Formula; Symmetry; Method; Electrons per atom (filled shells, Zn 3d); Band centre from the Fermi level (filled shells, Zn 3d) [eV]; Electrons per atom (filled shells, Bi 6s); Band centre from the Fermi level (filled shells, Bi 6s) [eV]; Electrons per atom (filled shells, Bi 6p); Band centre from the Fermi level (filled shells, Bi 6p) [eV]
BiZnFr; P6̄m2, hexagonal; r²SCAN+rVV10; 10; -7.25; 1.9; -10.58; 4.5; -1.73